First-principles data

Calculations on bis(cyclopentadienyl)dihydridomolybdenum adsorbed on Cu₂O(100) with bridging OH at an areal density of 5.6/nm², standing in for copper's native oxide (slab cell with a surface area of 1.43 nm²) with r2SCAN+rVV10 (remark: not checked against measurements) yield a molecular adsorption energy (negative if bound) of -1.07 eV. Calculations on an O atom (bonded to 2 Ga and 1 Zn; 3.36 Å from the defect) at interstitial H (charge -1; as H on metal; nearest metals Zn at 1.6 Å, Ga at 2.6 Å, Zn at 2.6 Å, Zn at 3.0 Å and Ga at 3.1 Å) in amorphous Ga-Zn oxide (Ga:Zn = 1:1) with LAK on r2SCAN geometries (remark: such values missed their lab check; a learned potential made the glass; usually not the lowest form at this charge) yield a quadrupole coupling C_Q of ¹⁷O of 5.79 MHz. Calculations on Zn incorporated on the Ru sublattice (Zn_Ru) in B2 RuAl (space group Pm3̄m) with RPBE (remark: not checked against measurements) yield an isotropic principal value of the elastic dipole (positive if it expands the crystal) of 2.7 eV. Calculations on an H atom (neighbours Zn at 1.75 Å (which has 3 O), In at 2.11 Å (5 O), Zn at 2.20 Å (4 O); nearest O at 2.74 and 2.93 Å) at an O vacancy holding one H (charge 0; as H on metal; the missing O was bonded to 1 In and 3 Zn; nearest metals Zn at 1.9 Å, Zn at 2.2 Å, In at 2.2 Å, Zn at 2.4 Å and Zn at 3.2 Å) in amorphous 2:1:3 indium-gallium-zinc oxide with r²SCAN (remark: not checked against measurements; a learned potential made the glass; it may ionize in a larger cell; this form is never the stable one in HSE06) yield an isotropic ¹H hyperfine coupling of 15.7 MHz, a principal ¹H hyperfine value (smallest in size) of 14.5 MHz, a principal ¹H hyperfine value (middle in size) of 14.7 MHz and a principal ¹H hyperfine value (largest in size) of 17.9 MHz. With r2SCAN+rVV10, we obtain for one HF molecule on free-standing graphene with a six-atom hole (one ring) whose 6 rim atoms are replaced by O (in its physisorption well) a largest displacement of an atom of the sheet of 0.01 Å and a net spin moment of 0.00 μB. Calculations on O₂ adsorbed on Si-CH₃-terminated a-SiO₂ (4.1 Si-CH₃ nm⁻²) (undissociated, 0.69 molecules/nm²) with HSE06-D3//r2SCAN+rVV10 (remark: not checked against measurements; one small patch, and a learned potential made the glass; at best metastable, as a reacted form is lower in r2SCAN+rVV10) yield an adsorption energy (negative if bound) of -0.10 eV. With ωB97M-V without VV10//ωB97X-D3(BJ), we obtain for gaseous Sb(CF3)3 (name: tris(trifluoromethyl)antimony) a dipole moment of 2.47 D. Calculations on P incorporated on the Ta sublattice (P_Ta) in theta-TaN (space group P6̄m2) with r²SCAN (remark: not checked against measurements) yield a lowest principal value of the elastic dipole (positive if it expands the crystal) of 0.8 eV, a middle principal value of the elastic dipole (positive if it expands the crystal) of 1.5 eV and a highest principal value of the elastic dipole (positive if it expands the crystal) of 2.6 eV. Calculations on C incorporated on the Te sublattice (C_Te) in alpha-MoTe₂ (chemical potentials referenced to the elemental phases) with HSE06 (remark: not checked against measurements) yield a formation energy with Fermi level in mid gap of 2.76 eV, a most stable charge with Fermi level in mid gap of 0.00 e, a formation energy with Fermi level at valence band top (charge 0) of 2.76 eV and a formation energy with Fermi level at valence band top (charge -1) of 3.55 eV. With PBE0-D3(BJ)//ωB97X-D3(BJ), we obtain for the gas-phase dissociative ionization e⁻ + Ru(allyl)(CO)2 → Ru(CO)2⁺ + allyl + 2 e⁻ (remark: not checked against measurements) a thermochemical threshold energy at 0 K of 10.58 eV. With LAK on r2SCAN geometries, we obtain for an O atom (bonded to 3 Ga; 3.01 Å from the defect) at interstitial H (charge +1; as a hydroxyl; nearest metals Zn at 2.3 Å, Ga at 2.4 Å, Zn at 2.6 Å, Zn at 2.8 Å and Ga at 3.1 Å) in amorphous gallium zinc oxide with an atomic Ga:Zn ratio of 2:1 (remark: such values missed their lab check; a learned potential made the glass) a quadrupole coupling C_Q of ¹⁷O of 4.58 MHz. With B2GP-PLYP-D3(BJ)//ωB97X-D3(BJ), we obtain for the gas-phase dissociative electron attachment e⁻ + TiF4(OMe2) → TiF3(OMe2) + F⁻ (remark: not checked against measurements) a thermochemical threshold energy at 0 K of 2.06 eV.